Computed values

gas-phase reaction Pt(triaz)2 → Pt(triaz) + triaz, triaz: 1,3-diisopropyltriazenido | PBE0-D3(BJ) | Pt-N internuclear distance to the outgoing ligand in the undissociated reactant 2.026 Å | total Wiberg-Mayer bond index to the leaving ligand 1.00 | sum of Bader atomic charges over the leaving ligand in the reactant -0.39 e | ΔE<sub>elec</sub> for dissociation into unrelaxed fragments 503 kJ/mol